Computed values

## AgCuP2S2 (P31)
r²SCAN results
shear modulus μ: 32 GPa
elastic modulus: 85 GPa

## Cu7AgP16 (copper silver phosphide) (P1), (100) surface
r²SCAN results
E_surf: 0.5 J/m2

## Cu2GaAl2 (P-3m1), spin-orbit: if heavy
r²SCAN results
r2SCAN electron-phonon resistivity at room temperature in the lowest-resistivity direction, including any SOC correction: 7.62 μΩ·cm
r2SCAN electrical resistivity anisotropy ratio (max/min, including any SOC correction): 1.64
electrical resistivity due to phonon scattering at 77 K in the Ziman approximation, using r2SCAN with any correction for spin-orbit interaction: 1.38 μΩ·cm
temperature coefficient of the phonon-limited resistivity at room temperature (r2SCAN, with any spin-orbit correction): 0.368 % per K
r2SCAN Drude scattering time τ of electrons at room temperature, including any SOC correction: 12.4 fs
unscreened free-carrier plasma energy (r2SCAN meta-GGA, any SOC correction included): 6.73 eV

## Dy12Pb3SnB4 (dysprosium lead tin boride) (Im-3m)
r²SCAN, with independent particles results
extinction coefficient k of the film at 365 nm: 3.26
real part of the film's complex refractive index at 365 nm: 3.33

## Fe-Pd compound Fe2Pd (Fd-3m), (211) surface
r²SCAN results
E_surf: 2.1 J/m2

## InAs (indium arsenide) (Pa-3)
r²SCAN+rVV10 results
shear modulus μ: 31.5 GPa
elastic modulus: 80.1 GPa
measured: InAs (F-43m): Young's modulus 74 GPa; InAs (zincblende, F-43m): shear modulus 31.4 GPa (isotropic polycrystal average)

## NaNbTe2 (P63/mmc)
r²SCAN+rVV10 results
mean atomic volume: 25 Å³ per atom

## W-Ru compound WRu3 (P63/mmc)
Eliashberg theory (on r²SCAN's linear response, with PBEsol's spin-orbit correction) results
r2SCAN superconducting coherence length in the clean limit, including any spin-orbit correction: 27 nm
λ × mean-squared phonon energy from r2SCAN (SOC correction included, if any): 336 meV²
electron-phonon-coupling-weighted log-average phonon energy: 17.7 meV